Simulation summary

Within PBEsol, the (100) surface of BaCo2Ge2 in #139 (4.0 Å film) is found to have a surface formation energy of 1.30 J m⁻².
The (110) surface of Pt4W in #87 (4.4 Å film) was studied in HSE06 (remark: doubtful: it includes the strain energy of another functional's geometry), where its surface formation energy equals 2.41 J m⁻².
The (001) surface of BaCu2HfSe4 in #23 (12.7 Å film) was studied in r2SCAN+SOC (remark: doubtful: it includes the strain energy of another functional's geometry), where its surface formation energy equals 0.24 J m⁻².
The (010) surface of CoHfSi in #62 (9.5 Å film) was studied in vdW-DF2, where its surface formation energy equals 2.02 J m⁻².
The (100) surface of HfCuGe2 in P4/nmm (3.8 Å film) was studied in PET-OMAD-S (machine-learned potential), where its surface formation energy equals 1.51 J m⁻².
The (11-20) surface of ordered Ga0.25Al0.75As0.25Sb0.75 in #156 (6.4 Å film) was studied in LDA (remark: doubtful: it includes the strain energy of another functional's geometry), where its surface formation energy equals 0.65 J m⁻².
The (100) surface of Au6NiPd in #139 (8.1 Å film) was studied in SevenNet-l3i5 (machine-learned potential), where its surface formation energy equals 0.88 J m⁻².
The (101) surface of FeTa4Zn in #124 (7.8 Å film) was studied in HSE06 (remark: doubtful: it includes the strain energy of another functional's geometry), where its surface formation energy equals 2.69 J m⁻².
Within PET-OMat-S (machine-learned potential), the (010) surface of FeIr4Rh3 in C2/m (6.7 Å film) is found to have a surface formation energy of 2.57 J m⁻².
The (100) surface of Al2FeMn in #119 (3.6 Å film) was studied in PBEsol, where its surface formation energy equals 2.06 J m⁻².
Within r2SCAN+SOC, the (010) surface of Sr2AuCu in P21/m (6.7 Å film) (remark: doubtful: it includes the strain energy of another functional's geometry) is found to have a surface formation energy of 0.65 J m⁻².
Within r2SCAN, the (10-10) surface of Hf2As in P-62m (6.2 Å film) is found to have a surface formation energy of 1.54 J m⁻².